According to r2SCAN shifted to the HSE06 gap, CFNa3O3 (space group #167) has an ordinary refractive index at 589 nm of 1.53 and a c-axis refractive index at 589 nm of 1.41.
At the r2SCAN+rVV10 shifted to the HSE06 gap level, C9H14O6 (space group #4) shows a refractive index at 589 nm at 16° to the c axis of 1.58, an index of refraction along b at a wavelength of 589 nm of 1.62 and a RI at 589 nm (vibration direction 25° from a) of 1.65.
According to r2SCAN shifted to the HSE06 gap, Ag3F6Na3O6W2 (space group #148) has an ordinary refractive index at 589 nm of 1.95 and a c-axis refractive index at 589 nm of 1.78.
According to r2SCAN+rVV10 shifted to the HSE06 gap, 3R-tantalum(IV) selenide (space group #160) has an ordinary refractive index at 589 nm of 3.01 and a c-axis refractive index at 589 nm of 2.74.
According to r2SCAN shifted to the HSE06 gap, CsCuHfS3 (space group #63) has a refractive index n_a at 589 nm of 2.77, an index of refraction along b at a wavelength of 589 nm of 2.42 and a c-axis refractive index at 589 nm of 2.95.
At the r2SCAN+rVV10 shifted to the HSE06 gap level, K3NpSb2Te6 (space group #12) shows a refractive index at 589 nm normal to the ab plane of 3.25, a refractive index at 589 nm for light polarized at 8° to b of 4.18 and a RI at 589 nm (vibration direction 8° from a) of 4.22.
According to r2SCAN shifted to the HSE06 gap, Dy2OS2 (space group #14) has a RI at 589 nm (vibration direction 46° from a) of 2.42, a refractive index at 589 nm at 36° to the c axis of 2.50 and an index of refraction along b at a wavelength of 589 nm of 2.50.
According to r2SCAN+rVV10 shifted to the HSE06 gap, IrS6Sb3 (space group #11) has a RI at 589 nm (vibration direction 24° from a) of 3.81, a refractive index at 589 nm at 21° to the c axis of 4.00 and an index of refraction along b at a wavelength of 589 nm of 4.43.
At the r2SCAN+rVV10 shifted to the HSE06 gap level, ITeU (space group #59) shows a refractive index n_a at 589 nm of 1.90, an index of refraction along b at a wavelength of 589 nm of 2.42 and a c-axis refractive index at 589 nm of 2.31.
According to r2SCAN shifted to the HSE06 gap, Li2Nb(PO4)2 (space group Pnnm) has a refractive index n_a at 589 nm of 1.77, an index of refraction along b at a wavelength of 589 nm of 1.77 and a c-axis refractive index at 589 nm of 1.74.
At the r2SCAN+rVV10 shifted to the HSE06 gap level, C10H12ClNO3 (space group #4) shows an index of refraction along b at a wavelength of 589 nm of 1.61, a refractive index at 589 nm at 34° to the c axis of 1.70 and a RI at 589 nm (vibration direction 40° from a) of 1.85.
At the r2SCAN shifted to the HSE06 gap level, BiF5Sr (space group #57) shows a refractive index n_a at 589 nm of 1.64, an index of refraction along b at a wavelength of 589 nm of 1.63 and a c-axis refractive index at 589 nm of 1.67.
According to r2SCAN shifted to the HSE06 gap, Al2GeMgN4 (space group #121) has an ordinary refractive index at 589 nm of 2.09 and a c-axis refractive index at 589 nm of 2.13.
According to r2SCAN+U shifted to the HSE06 gap, CuNi2AsO6 (space group R3) has an ordinary refractive index at 589 nm of 1.16 and a c-axis refractive index at 589 nm of 1.59.
According to r2SCAN+rVV10 shifted to the HSE06 gap, Cl3GaPb (space group #12) has a RI at 589 nm (vibration direction 3° from a) of 2.15, an index of refraction along b at a wavelength of 589 nm of 2.17 and a refractive index at 589 nm for light polarized nearly perpendicular to the ab plane of 2.19.
At the r2SCAN shifted to the HSE06 gap+SOC level, NaPaSe4Tl2 (space group #10) shows a RI at 589 nm (vibration direction 28° from a) of 2.81, an index of refraction along b at a wavelength of 589 nm of 3.00 and a refractive index at 589 nm at 11° to the c axis of 3.37.